DFT results

With PBEsol, we obtain for LuYbAl2O6 [P-3m1] (remark: doubtful; 4f levels left out) a calculated band-gap energy of 3.7 eV.
With r2SCAN, we obtain for Cd₂BaP₂ [P3̄m1, #164] a lowest optical-branch frequency at the BZ center (negative for an imaginary mode) of 68.99 cm⁻¹.
Calculations on Bi₂In₂Ni₃ [C2/m, #12] with optB88-vdW yield a DOS near EF (about ±0.2 eV) of 0.545 states/eV per atom.
With PBE0, we obtain for ordered AlAs₀.₂₅Sb₀.₇₅ [Cm, #8] ((010) biaxial strain, ε = -1.5%) a calculated band-gap energy of 1.9 eV.